Computed values

crystal	space group	system	functional	WF [eV]
W₂Mo₈Cr	#12	(100) surface plane, 7.6 Å thick film	HSE12	4.28
MgZrSn	-	(001) film, about 8 Å thick (on the ordered crystal's own axes), with Si for the outermost Sn	r²SCAN	3.98
Ti₅In₂Sn	#139	(100) surface plane, 4.1 Å thick film	DFT-LDA	4.25
LaRuPdSi2	I-4m2	(100) surface, 8.2 Å film	r²SCAN	3.98
TiRuRhAl	#216	(110) surface plane, 8.5 Å thick film	r²SCAN	4.47
Cu₈Si	#139	(101) surface plane, 13.1 Å thick film	HSE	4.34
La6In2N	Fm-3m	(111) surface, 11.6 Å film	HSE	3.06
Sc4RhGa3	P4/mmm	(110) surface, 11.6 Å film	GGA-PBEsol	3.94